diamond (carbon), substitutional indium impurity, in its lowest form at each charge; r2SCAN meta-GGA; relaxation volume in charge state 0 16.4 Å3; biaxial strain coefficient of the formation energy, (001) plane, tensile strain positive, charge state q = 0 -826 meV/%; dE_f/dε for uniaxial stress ∥ [110] (ε > 0 in tension, q = 0, min. over orientations) -445 meV/%; rate of change of the formation energy with uniaxial-stress tensile strain along [110], q = 0, highest value over orientations -370 meV/%
V_O near the a-Al$_2$O$_3$/a-In$_3$GaZn$_2$O$_8$ interface, 0.1 Å into the amorphous In3GaZn2O8 from interface 1, at a site bonded to 1 Al + 1 Ga + 1 In; HSE06 hybrid DFT (remark: one site in one model; one charge is only metastable; the glass itself may hold the carrier; this method missed its lab check); thermodynamic charge-state transition energy (+1/0) measured from the valence band top of amorphous In$_3$GaZn$_2$O$_8$ 2.45 eV; energy from the +1/0 transition level up to the amorphous In$_3$GaZn$_2$O$_8$ CBM -0.19 eV; thermodynamic charge-state transition energy (+1/0) measured from the valence band top of amorphous Al$_2$O$_3$ 2.28 eV; energy from the +1/0 transition level up to the amorphous Al$_2$O$_3$ CBM 3.16 eV
cubic IrAl [Pm$\bar{3}$m], freestanding NW (wire axis ∥ [111], D = 0.81 nm), 20 atoms per repeat, as Al10Ir10, 300 K, current along the wire, by projection on atomic spheres; r2SCAN meta-GGA (remark: very sensitive to the Fermi level); fraction of the ballistic conductance carried by undercoordinated atoms 82.0 %
SiO$_2$(101) (α-cristobalite, 4.9 single silanols/nm²), band of the O-H stretch of OH bonded to Hf (the 2nd highest in wavenumber of 3 such; one mode per cell) at the reacting site before the step Hf-O-H* + SiCl4 → Hf-O-SiCl3* + HCl (earlier: HfCl4 binds at O-H and loses Cl as HCl, then H2O replaces the grafted group's Cl with OH, releasing HCl (three times)), 1.6 nm² cell; rev-vdW-DF2 (remark: such values missed their lab check in r2SCAN+rVV10); harmonic wavenumber 3728 1/cm